| Crystal | Space group | Theory | Result |
|---|---|---|---|
| MgCu$_{2}$Ga | Fm-3m, cubic | r2SCAN meta-GGA | interband contribution to ε$_{2}$ at 0.5 eV 34; interband contribution to ε$_{2}$ at 0.75 eV 14; interband contribution to ε$_{2}$ at 1 eV 3.3; interband contribution to ε$_{2}$ at 1.25 eV 1.9; interband contribution to ε$_{2}$ at 1.5 eV 3.1; interband contribution to ε$_{2}$ at 2 eV 17 |
| Ba3ScIn4 | P4/mmm | r2SCAN meta-GGA | interband contribution to ε$_{2}$ at 3 eV 8.3; interband contribution to ε$_{2}$ at 5 eV 6.1 |